Simulation summary

crystal; case; theory; remark; stable charge state at the a-La2O3 VBM [e]; stable charge state at the CBM of amorphous La2O3 [e]
interstitial-type O defect near the boundary of non-crystalline La2O3 on non-crystalline SiO2; distance to interface 1 = 3.3 Å, in a-La2O3, local coordination 3 La + 1 O at q = 0, 4 La at q = -2; TASK; "one site in one model; shallow levels aren't counted; the defect moves or rebonds away from this site"; 0.00; -2